Within TASK, an O dangling bond (backed by two Hf) near the interface of amorphous HfO2 on monolayer WS2 (1.2 Å into the a-HfO2 from interface 1) (remark: one site in one model; one charge is only metastable; the glass itself may hold the carrier; the same calculation in HSE06 missed its lab check) is found to have a +1/0 transition energy above the valence-band top of single-layer WS2 of -0.42 eV, a +1/-1 transition energy above the valence-band top of single-layer WS2 of -0.53 eV and a 0/-1 transition energy above the valence-band top of single-layer WS2 of -0.63 eV.
A freestanding (001) thin film (t = 0.78 nm) of MoSi2 [I4/mmm, tetragonal] (6 atomic planes, both surfaces ending in Si 1.29 Å above the adjacent Mo plane as cut, ordered Cl overlayer adsorbed on the upper surface at a coverage of 9.7 atoms nm⁻²) was studied in PBEsol on rescaled r2SCAN geometries, where its Fermi-level DOS normalized per conductor atom equals 0.705 states/(eV atom).
Within r2SCAN + Boltzmann transport with a constant relaxation time, Ni3Sn-type LaAl3 (r²SCAN geometry) (remark: this method missed its lab check on Hall coefficients for a constant mean free path; the mean Hall coefficient's sign depends on the scattering that is assumed; so anisotropic that a polycrystal's value can lie far from the mean) is found to have a low-field Hall coefficient R0 for H ∥ a at T = 295 K of 5.01 ×10⁻¹⁰ m³/C, a RH (ordinary, B → 0, B ∥ c, T = 295 K, negative if electron-like) of 2.51 ×10⁻¹⁰ m³/C and a low-field ordinary Hall constant at 295 K, averaged over field directions (positive if hole-like) of 4.18 ×10⁻¹⁰ m³/C.
The reaction Si2H6(g) → Si2H5* + H* (dissociative adsorption) at the two atoms of one dimer (bare Si and bare Si) on otherwise H-terminated Si(001)-(2×1) (A = 2.36 nm² per surface cell) was studied in transition-state theory on HSE06-D3(BJ)//r2SCAN+rVV10 with a ωB97M-V cluster correction (remark: r2SCAN+rVV10 missed its lab check on barriers), where its log rate (base 10, s⁻¹ per free site) with the gas at 1 Torr as the initial state, at 400 °C equals 3.3, its log rate (base 10, s⁻¹ per free site) with the gas at 1 Torr as the initial state, at 600 °C equals 2.9, its log rate (base 10, s⁻¹ per free site) with the gas at 1 Torr as the initial state, at 800 °C equals 2.8, its log rate (base 10, s⁻¹ per free site) with the gas at 1 Torr as the initial state, at 1000 °C equals 2.7, its log k (base 10, s⁻¹) referenced to the adsorbed state, T = 400 °C equals 10.3 and its log k (base 10, s⁻¹) referenced to the adsorbed state, T = 600 °C equals 10.8.
An O atom (bonded to 2 Ga and 2 Zn; 3.18 Å from the defect) at interstitial H (charge -1; as H on metal; nearest metals Ga at 1.7 Å, Ga at 2.0 Å, Ga at 2.5 Å, Zn at 2.9 Å and Ga at 3.1 Å) in a-GaZnO (Ga:Zn = 5:1) was studied in DFT (r2SCAN) (remark: not checked against measurements; a learned potential made the glass; usually not the lowest form at this charge; without the cell's charged background, about 0.2 eV higher per unit of positive charge; with the core hole its sign may differ), where its O 1s BE shift (initial state only) vs. mean O BE of the defect-free film equals 0.36 eV and its O 1s binding energy shift in the initial-state approximation, relative to the same atom without the defect equals -0.11 eV.
Within PBEsol ΔSCF on HSE06 geometries, a Si atom (bonded to 3 Si at 2.37 to 2.42 Å; 1.9 Å from the defect's centre; 3.9 Å into the Si from the interface) at a Si vacancy (charge +1; spin moment 1 μB; 4.8 Å into the Si from the interface) in a stack of structural model 3 of SiO2 on (001)-oriented Si (remark: atoms' shifts narrowly missed their lab check; one small model of the interface; the frozen core made Si's shifts 12% too large in test molecules) is found to have a silicon 2p chemical shift excluding final-state screening, referred to the average photoemission line inside the Si without the defect of 0.83 eV and a Si 2p XPS shift, screening part (ref. average peak position inside defect-free silicon) of -0.38 eV.
A Fe_Si center in alpha-quartz SiO2 [P3221, trigonal] (ground-state structure at each charge state q) was studied in hybrid DFT (HSE06) (remark: the supercell may bias an open shell's anisotropy; not checked against measurements), where its formation enthalpy change ΔHf of the defect (q = -1, EF = E_VBM) at -1.5% hydrostatic volumetric strain equals 44 meV, its formation enthalpy change ΔHf of the defect (q = -1, EF = E_VBM) at +1.5% hydrostatic volumetric strain equals -44 meV, its E_form(ε_biax = -2%) − E_form(ε_biax = 0), (001) plane, q = -1, EF = EV equals 125 meV, its E_form(ε_biax = +2%) − E_form(ε_biax = 0), (001) plane, q = -1, EF = EV equals -135 meV, its formation energy at -1% strain under [100] uniaxial stress relative to the unstrained crystal, charge state -1, energetically most favourable orientation, Fermi level at the valence band maximum equals 5 meV and its formation energy at +1% strain under [100] uniaxial stress relative to the unstrained crystal, charge state -1, energetically most favourable orientation, Fermi level at the valence band maximum equals -57 meV.
Al(CH3)I2 adsorbed on Al-terminated θ-CuAl2(001) was studied in rev-vdW-DF2 (remark: this method missed its lab check), where its chemisorption or physisorption energy (negative if bound) equals -1.94 eV and its formation energy (reference phases: Al(s), CH4(g), HI(g), H2(g)) equals -3.24 eV.
One CO2 molecule in hydrogenated amorphous silicon-carbon alloy (a-SiC:H) with 42 at.% H (model composition Si40C44H60) (lowest-energy interstitial site of one cell, centre 2.25 Å from the nearest pristine host atom, shortest contact with the host O···H 2.35 Å) was studied in rev-vdW-DF2 on r2SCAN+rVV10 geometries (remark: not checked against measurements; the glass is a bond-switching model; for the intact gas, which may also react with the glass), where its solution energy (relative to the free gas, negative if bound) equals -0.10 eV.
The reaction C6H4N3* + H2O → benzotriazole + OH* at a full inhibitor layer of benzotriazole (bound by benzotriazole + NH2* → C6H4N3* + NH3; 3.4 per nm²) on amorphous Si3N4 with surface densities of 4.3 NH2 and 4.3 NH per nm² (A = 1.16 nm² per cell) was studied in r2SCAN+rVV10 (remark: this method missed its lab check on layers' densities and losses; its edge-sharing tetrahedra may be unusually reactive; one patch of a glass that a learned potential made; the saddle covers only part of the step; the slab has a lower form; the top comes before the co-reactant splits), where its ΔE‡ (from the adsorbed state) equals 1.76 eV and its TS energy relative to separated reactants equals 1.11 eV.
Within hybrid DFT (HSE06), Al on Zn's site next to N on O's site in InGaZnO4 [P2/m] (with its cations ordered, in its lowest form at each charge) (remark: the supercell may bias an open shell's anisotropy; not checked against measurements) is found to have a dE_f/dε_∥ ((001) biaxial strain, tension positive, charge state +1, EF = E_VBM) of 110 meV/% and a rate of change of formation energy with axial tensile strain, stress applied along [100] only, charge +1, electron chemical potential at the valence band maximum of 31 meV/%.
the gas-phase reaction CHCCHCHCCH → CHCCCCCH + H2 was studied in PBE0-D3(BJ) (remark: not checked against measurements), where its enthalpy change for the reaction at 298 K equals 171.6 kJ/mol and its ΔrS(298 K, 1 bar) equals 107 J/(mol K).
4H-BaZrO3 (P31c, cell relaxed at zero pressure) was studied in r2SCAN+rVV10 (remark: not checked against measurements; the 4H hexagonal cell's phonons weren't tested), where its average Ba bond length equals 2.890 Å, its effective coordination number (ECoN) of Ba equals 8.6, its average Zr bond length equals 2.099 Å and its effective coordination number (ECoN) of Zr equals 6.
the formation of the Al(OH)⁺/F⁻ ion pair in electron collisions with free AlF(OH) molecules was studied in CCSD(T)//ωB97X-D3(BJ) (remark: not checked against measurements), where its reaction threshold energy from thermochemistry at 0 K equals 10.25 eV.
SiI2N(CH3)2 adsorbed on Si-terminated tetragonal WSi2(112) was studied in rev-vdW-DF2, where its shortest N-Si distance (adsorbate N, surface Si) equals 1.95 Å, its shortest Si-W distance (adsorbate Si, surface W) equals 2.49 Å, its shortest Si-Si bond length at the adsorbate/surface interface equals 2.63 Å, its shortest I-Si distance (adsorbate I, surface Si) equals 3.02 Å, its max. C-N bond length (adsorbate) equals 1.49 Å and its intramolecular N–Si bond length of the adsorbed species equals 1.94 Å.
The reaction Zn(dmae)2* → Zn vacancy + Zn(dmae)2(g) (dmae = 2-dimethylaminoethoxide) at a top Zn atom (originally bonded to 4 F and 1 O) on (10-10) surface of fluorinated wurtzite-type ZnO, 11.9 F atoms/nm² (surface area of 1.34 nm² per cell) was studied in r2SCAN+rVV10 (remark: not checked against measurements; the surface is metastable, as it has a lower form), where its desorption energy (E_des) of the etch product equals 3.66 eV.
the reaction CN* → C* + N* on Si-terminated NbSi2(10-12) was studied in r2SCAN+rVV10//rev-vdW-DF2 (remark: not checked against measurements; the surface itself rearranges), where its reaction energy at infinite separation of the adsorbed species equals -0.48 eV.
A Ti_Be center in wurtzite BeO [P63mc, hexagonal] was studied in G₀W₀@r2SCAN + r2SCAN relaxation energies (remark: less sure for a partly filled d or f shell; the host's gap may be too narrow; not converged with the cell's size; not checked against measurements), where its (+1/+2) double donor level above the valence band equals 4.17 eV.
Within ωB97M-V//ωB97X-D3(BJ), gaseous Ti(MeCp)Br3 (name: tribromo(methylcyclopentadienyl)titanium) is found to have a Ti(3d) character of the attached electron's orbital at the anion's equilibrium geometry of 74 %, a Br(4p) character of the attached electron's orbital at the anion's equilibrium geometry of 16 %, an added-electron orbital character not attributable to occupied free-atom shells (geometry-optimized anion) of 6 % and an rms radius of the anion orbital holding the extra electron after geometry relaxation of 1.5 Å.
Within LAK on r2SCAN geometries, an O atom (bonded to 4 In; 3.11 Å from the defect) at an O vacancy holding two H (charge +2; as one H on metal and a hydroxyl; the missing O was bonded to 3 In; nearest metals In at 1.8 Å, In at 2.3 Å, In at 2.3 Å, In at 3.2 Å and In at 3.6 Å) in amorphous indium gallium zinc oxide with an atomic ratio of In:Ga:Zn = 10:1:1 (remark: such values missed their lab check; a learned potential made the glass) is found to have an electric quadrupole coupling constant C_Q of the O-17 nucleus of -1.10 MHz.
Within LAK on r2SCAN geometries, a Zn atom (bonded to 5 O; 3.70 Å from the defect) at interstitial H (charge -1; as H on metal; nearest metals In at 1.8 Å, Zn at 1.9 Å, In at 2.7 Å, Zn at 2.8 Å and Zn at 3.6 Å) in amorphous In-Ga-Zn oxide (In:Ga:Zn = 5:1:3) (remark: such values missed their lab check; a learned potential made the glass; usually not the lowest form at this charge) is found to have a ⁶⁷Zn quadrupolar coupling constant C_Q of 19.8 MHz.
Within LDA on r2SCAN+rVV10 geometries, an MFM capacitor at 0 V (ferroelectric: tetragonal P4mm BaTiO3 (001), both electrodes: Cr (001)) (17 cation planes thick, ending in BaO, bcc Cr strained to fit the film, abrupt single-domain model, polarity named as it started) (remark: not checked against measurements; the film lost most of its polarization as it relaxed; carriers spilled into the film in r2SCAN+rVV10, so barriers and fields reflect a pinned band edge, not the interface; rough, as the potential in the film isn't linear) is found to have an electric field across the film thickness (negative when opposing the polarisation) of 0.0 MV/cm.
Within optB88-vdW//rev-vdW-DF2, Al(CH3CH(CH2)CH3)2(iPr-amd) adsorbed on Al/Co-terminated CoAl(110) (iPr-amd: N,N'-diisopropylacetamidinate) (remark: the same calculation in rev-vdW-DF2 missed its lab check) is found to have a chemisorption or physisorption energy (negative if bound) of -1.45 eV and a formation energy (reference phases: Al(s), CH4(g), NH3(g), H2(g)) of 8.67 eV.
Within harmonic transition-state theory on rev-vdW-DF2, the reaction NH2* → NH* + H* on Ru/Si-terminated CsCl-type RuSi(110) (remark: this method missed its lab check on barriers) is found to have a decadic logarithm of the forward rate coefficient in s⁻¹ at 200 °C of 4.1, a decadic logarithm of the forward rate coefficient in s⁻¹ at 300 °C of 5.6, a decadic logarithm of the forward rate coefficient in s⁻¹ at 400 °C of 6.8 and a common logarithm of the rate constant of the back reaction in s⁻¹ per site, at 300 °C and unit coverages of 4.1.